First-principles data

hydroxylated β-Ga2O3(010), with 5.8 terminal OH and 5.8 bridging OH per nm², O atom (in C4H13N2OSn; bonded to H and Sn, and to Ga of the surface) of the adsorbed product of the step O-Sn(NMe2)3* + H2O → O-Sn(NMe2)2(OH)* + HNMe2 (earlier: Sn(NMe2)4 binds at O-H and loses NMe2 as HNMe2), coverage 0.73 per nm² by r²SCAN on r²SCAN+rVV10 geometries (remark: the product may have lower forms) => initial-state Bader charge of O (no core hole) -1.28 e, Bader charge of O with the core hole (hole charge included) -0.80 e, gain in QTAIM electron population of the adsorbate due to the core hole (exaggerates the charge transfer) 0.24
amorphous Al2O3 with 7.2 OH per nm², surface O atom (bonded to H and 2 Al, and to Hf of the adsorbate; donating an H bond to O; 1.3 Å below the adsorbate-free surface's top heavy atom) beside intact adsorbed Hf(OiPr)4, coverage 0.45 per nm² by r²SCAN on r²SCAN+rVV10 geometries (remark: one small patch, and a learned potential made the glass; the surface is metastable, as it has a lower form) => initial-state Bader charge of O (no core hole) -1.57 e, Bader charge of O with the core hole (hole charge included) -0.95 e
hexagonal lanthanum oxide, (Y_La + V_O) complex, charge -2, on the O site with 6 La at 2.73 Å, atom: O with 1 Y at 2.35 Å and 3 La at 2.36 to 2.50 Å, 2.3 Å from the defect by DFT-r2SCAN (remark: leaves out electrons in basins with no nucleus) => ground-state partial charge on oxygen from Bader analysis -1.41 e, Bader charge difference Δq of O (defective minus pristine crystal) -0.05 e
cubic Sc2O3 (Ia-3), F on O's site next to a vacancy of O, charge +1 by DFT-r2SCAN (remark: leaves out electrons in basins with no nucleus) => average net Bader charge of 3 oxygen atoms at a distance of 3.2 Å from the defect centre -1.38 e, Q_O (Bader, single atom at r = 3.3 Å from the defect centre) -1.38 e, Q_Sc (Bader, single atom at r = 3.6 Å from the defect centre) 2.08 e, Q_Sc (Bader, single atom at r = 3.8 Å from the defect centre) 1.90 e, Q_O (Bader, single atom at r = 3.9 Å from the defect centre) -1.39 e, Q_O (Bader, single atom at r = 4.1 Å from the defect centre) -1.40 e
α-cristobalite SiO₂ (101) with silanol number αOH = 4.9 nm⁻² (single silanols), O atom (in C9H17N2O3Zr; bonded to 2 O) of the adsorbed product of the step O-Zr(C5H5)(NMe2)2* + O3 → O-Zr(NMe2)2(C5H5O3)* (earlier: ZrCp(NMe2)3 binds at O-H and loses NMe2 as HNMe2), coverage 0.61 per nm² by r²SCAN on r²SCAN+rVV10 geometries (remark: the product may have lower forms) => initial-state Bader charge of O (no core hole) -0.05 e
α-quartz GeO2 (P3121), N on O's site next to interstitial H, charge 0 by DFT-r2SCAN => average net Bader charge of 2 oxygen atoms at a distance of 3.4 Å from the defect centre -1.26 e, average net Bader charge of 2 germanium atoms at a distance of 3.6 Å from the defect centre 2.52 e
hydroxylated wurtzite ZnO(0001) (5.6 bridging OH/nm²), O atom (in HO2; bonded to O, and to Zn of the surface; accepting an H bond from O) of reacted H2O2 (split into HO2 (on Zn) and H (on O)), coverage 0.92 per nm² by r²SCAN on r²SCAN+rVV10 geometries (remark: the slab has an unscreened polarization field; other products may be lower; less sure, as electrons probably drifted into a level that the hole pulls down) => Bader charge of O with the core hole (hole charge included) -0.35 e, gain in QTAIM electron population of the adsorbate due to the core hole (exaggerates the charge transfer) 0.43
ordered Hf₀.₅Zr₀.₅O₂ (Pc, #7), (La_Hf + La_Zr) complex, polar orthorhombic phase, Hf and Zr in alternate (001) planes, charge 0 by DFT-r2SCAN => Q_O (Bader, single atom at r = 3.1 Å from the defect centre) -1.32 e, Q_O (Bader, single atom at r = 3.2 Å from the defect centre) -1.31 e, Q_O (Bader, single atom at r = 3.3 Å from the defect centre) -1.35 e, Q_O (Bader, single atom at r = 3.7 Å from the defect centre) -0.72 e, Q_O (Bader, single atom at r = 3.8 Å from the defect centre) -1.30 e, Q_O (Bader, single atom at r = 3.9 Å from the defect centre) -1.30 e
bare MgO(100), surface O atom (bonded to 5 Mg, and to Si of the adsorbate; 0.2 Å above the adsorbate-free surface's top heavy atom) beside intact adsorbed SiH2(NHtBu)2, coverage 0.71 per nm² by r²SCAN on r²SCAN+rVV10 geometries => initial-state Bader charge of O (no core hole) -1.69 e, Bader charge of O with the core hole (hole charge included) -0.98 e
bixbyite yttrium oxide, (Zr_Y + V_O) complex, charge +1, on the Y site with 6 O at 2.25 to 2.33 Å by DFT-r2SCAN => Q_O (Bader, single atom at r = 4.6 Å from the defect centre) -1.47 e
bixbyite indium oxide (Ia3̄, #206), (Ti_In + Oᵢ) complex, charge -1, on the In site with 6 O at 2.13 to 2.23 Å by DFT-r2SCAN => Q_O (Bader, single atom at r = 0.9 Å from the defect centre) -1.15 e, Q_O (Bader, single atom at r = 2.0 Å from the defect centre) -1.22 e, average net Bader charge of 2 oxygen atoms at a distance of 2.1 Å from the defect centre -1.27 e, Q_O (Bader, single atom at r = 2.5 Å from the defect centre) -1.29 e, Q_In (Bader, single atom at r = 2.7 Å from the defect centre) 1.97 e, Q_In (Bader, single atom at r = 2.8 Å from the defect centre) 1.95 e
amorphous HfO₂ with 6.7 F atoms/nm², O atom (bonded to C, and to Hf of the surface; accepting an H bond from O) of intact adsorbed acetylacetone (enol), coverage 0.84 per nm² by r²SCAN on r²SCAN+rVV10 geometries (remark: one small patch, and a learned potential made the glass; the surface is metastable, as it has a lower form) => initial-state Bader charge of O (no core hole) -1.24 e, Bader charge of O with the core hole (hole charge included) -0.75 e, gain in QTAIM electron population of the adsorbate due to the core hole (exaggerates the charge transfer) 0.12
adsorbate-free Mo(110), O atom (bonded to C, and to 2 Mo of the surface) of intact adsorbed HCHO, coverage 0.89 per nm² by r²SCAN on r²SCAN+rVV10 geometries => initial-state Bader charge of O (no core hole) -1.11 e, Bader charge of O with the core hole (hole charge included) -0.74 e, gain in QTAIM electron population of the adsorbate due to the core hole (exaggerates the charge transfer) 0.64
monoclinic zirconia, (Nb_Zr + V_Zr) complex, charge -3 by DFT-r2SCAN => Q_O (Bader, single atom at r = 1.3 Å from the defect centre) -1.10 e, Q_O (Bader, single atom at r = 1.4 Å from the defect centre) -1.11 e, Q_O (Bader, single atom at r = 2.5 Å from the defect centre) -1.26 e, Q_O (Bader, single atom at r = 2.6 Å from the defect centre) -1.19 e, Bader charge of one O atom 2.8 Å from the defect center (lower value of the 2 types at that distance) -1.36 e, net Bader charge of one oxygen atom located 2.8 Å from the center of the defect, for the higher-valued of 2 kinds of site there -1.28 e
unpassivated germanium (100) in the p(2×2) tilted-dimer structure, O atom (bonded to O, and to Ge of the surface; one of 2 alike) of intact adsorbed O3, coverage 0.78 per nm² by r²SCAN on r²SCAN+rVV10 geometries (remark: at best metastable, as a reacted form is lower) => initial-state Bader charge of O (no core hole) -0.57 e, peak-to-peak variation of the initial-state oxygen 1s shift among like atoms 0.07 eV
Si(100)-(2×1), with one OH and one H on each dimer, and every OH on the same side of the row, surface O atom (bonded to Si, and to Mo of the adsorbate; 0.1 Å above the adsorbate-free surface's top heavy atom) beside reacted Mo(NtBu)2(NMe2)2 (turned into C12H31MoN4 (with H from the slab, on O)), coverage 0.42 per nm² by r²SCAN on r²SCAN+rVV10 geometries (remark: the surface is metastable, as it has a lower form; other products may be lower) => initial-state Bader charge of O (no core hole) -1.46 e, Bader charge of O with the core hole (hole charge included) -0.89 e